DFT results

DyTlSe2 (R-3m, no. 166), temp. 300 K by r2SCAN+rVV10 → intragrain lattice thermal conductivity along a for a grain size of 100 nm 1.4 W/m-K, intragranular κ_lat along the b axis (grain size 100 nm) 1.4 W/m-K, c-axis lattice thermal conductivity of a single 100 nm grain 0.84 W/m-K
CdDyCsSe3 (Cmcm, no. 63), temp. 300 K by r2SCAN+rVV10 → median velocity of phonons carrying heat along the worst-conducting direction 0.80 km/s, median lifetime of the phonons responsible for heat conduction along the hardest heat-flow direction 13 ps